With GGA-PBEsol, we obtain for In3Al2P4As (Imm2, no. 44) an energy of formation of -0.33 eV per atom.